When SnP (I4mm) is measured, a = 3.831, c = 5.963 Å (GeP type, tetragonal, high-pressure phase quenched to ambient, powder X-ray diffraction). Within RPBE, tetragonal SnP is found to have a cell parameter a of 3.8905 Å and a c of 6.2054 Å. Within transition-state theory on ωB97M-V//PBE0-D3(BJ), the gas-phase reaction GeMe3(OiPr) → GeHMe3 + Me2CO (remark: not checked against measurements) is found to have a log10 of the high-pressure-limit unimolecular rate constant k∞ in s⁻¹ at 200 °C of -15.0, a log10 of the high-pressure-limit unimolecular rate constant k∞ in s⁻¹ at 300 °C of -10.1 and a log10 of the high-pressure-limit unimolecular rate constant k∞ in s⁻¹ at 400 °C of -6.7. the gas-phase reaction Si(OiPr)4 → Si(OH)(OiPr)3 + propene was studied in ωB97M(2)//PBE0-D3(BJ) (remark: not checked against measurements), where its one-step enthalpy of the transition state relative to the reactants at 298 K equals 251.8 kJ/mol. Within ωB97M-V//r2SCAN+rVV10 with a CCSD(T) cluster correction, the etch step (*O)2SiF2 + HF(g) + H2O(g) → (*O)SiF3 + *OH + H2O(g) (HF breaking the Si-O back bond, with H2O as the proton's relay; once the site has reacted with 1 HF) on α-cristobalite SiO2(101) with 4.9 single silanols per nm² (1.63 nm² cell) (remark: r2SCAN+rVV10 missed its lab check on barriers; the saddle may be that of another motion) is found to have an E(TS) − E(adsorbed state) of 0.75 eV, a relative energy of the transition state, with the separated reactants as zero of -0.35 eV, a transition-state energy relative to the adsorbed products of 0.55 eV and an effective barrier including desorption, defined as the largest rise from any state to a later state of 0.96 eV. CH₂C(O)CHCO(a) → CHC(O)CHCO(a) + H(a) on the Co(0001) facet was studied in optB88-vdW//rev-vdW-DF2 (remark: the same calculation in rev-vdW-DF2 missed its lab check), where its activation energy from the adsorbed reactant equals 0.87 eV. the tetragonal (P42/nmc) phase of ZrO₂ with cation-site V on 12.5% of cation sites and anion-site N on 6.25% of anion sites (cell and ions relaxed to zero stress, single Zr₂₈V₄O₆₀N₄ SQS cell) was studied in r2SCAN+rVV10 (remark: this method missed its lab check; the tetragonal cell is distorted, and is tetragonal only on average), where its mean static dielectric constant at fixed strain equals 37.0, its smallest principal component of the clamped static dielectric tensor equals 20.2, its intermediate principal value of the clamped static dielectric tensor equals 41.1 and its ε_max^S (static, largest principal value) equals 49.8. atomic Cl adsorbed on Mo(321) precovered with 16.2 Si per nm² (1.11 nm² cell) was studied in rev-vdW-DF2 (remark: the surface itself rearranges), where its q_ads (Bader) equals -0.73 e, its work-function difference between the surface with and without the adsorbate equals 0.20 eV and its wavenumber of the stiffest harmonic adsorbate mode equals 320 1/cm. Within rev-vdW-DF2, CoSi(100) slab with Co/Si termination and a CH₃O adsorbate layer (surface cell area 1.17 nm²) (remark: not checked against measurements; the surface itself rearranges) is found to have a Ē_f per adsorbate (θ = 6.8 nm⁻², zero of energy: CH₄(g), H₂O(g), H₂(g)) of 0.34 eV. Within PBEsol + defect scattering theory, Cl substituting for Ni in an off-center position in NiSi (space group Pnma, no. 62) (remark: not checked against measurements; a host atom left its site as it relaxed) is found to have a Δρ_0,avg/c in the dilute limit of 29.9 μΩ cm per at.%. The band of the antisymmetric Si-C stretch of CH3 bonded to Si (mixed with the rock of CH3 bonded to Si; one mode per cell) at the reacting site after the step Si-H* + SiMe3(NMe2) → Si-SiMe3* + HNMe2 on Si(110), with one H on each top Si atom (1.3 nm² cell) was studied in r2SCAN+rVV10 (remark: not checked against measurements; this method's intensities are noisy on Si and Ge, and weak ones by twofold or more; the product may have lower forms), where its IR intensity per cell with the field normal to the surface equals 0.0 km/mol. the gas-phase abstraction Pt(MeCp)(CH3)3 + Cl → Pt(cyclo[C(CH2)CHCHCHCH])(CH3)3 + HCl was studied in collision theory for hard spheres 5 Å across (remark: not checked against measurements; no saddle was found, and the real rate may be far lower), where its upper bound on log10(k_∞/cm³ molecule⁻¹ s⁻¹) at 100 °C equals -9.4, its upper bound on log10(k_∞/cm³ molecule⁻¹ s⁻¹) at 200 °C equals -9.4, its upper bound on log10(k_∞/cm³ molecule⁻¹ s⁻¹) at 300 °C equals -9.3 and its upper bound on log10(k_∞/cm³ molecule⁻¹ s⁻¹) at 400 °C equals -9.3. gaseous TaCl5(AsH3)⁺ (doublet, in loosely held pieces, cation of: (arsine)pentachlorotantalum) was studied in ωB97X-D3(BJ) (remark: DFT may falsely share the charge between the ion's pieces), where its closest Ta-Cl distance equals 2.232 Å and its Ta–As interatomic distance equals 4.278 Å.